According to r2SCAN+U, $\mathrm{Vac_{V}}$[0] in monoclinic vanadyl selenite (P2$_1$/c) (V-rich) has a change in net magnetisation of -5 Bohr magnetons. According to r2SCAN with HSE06 band edges, $\mathrm{Si_{Zn}}$ in monoclinic ordered ZnSiSb$_{0.5}$As$_{1.5}$ (C2) (in the growth that favours it most) (remark: further charges may be stable) has an E$_f$(q = +2, E$_F$ = E$_{VBM}$) of 0.43 eV, an E$_f$(q = +1, E$_F$ = E$_{VBM}$) of 1.20 eV and an E$_f$(q = 0, E$_F$ = E$_{VBM}$) of 2.18 eV.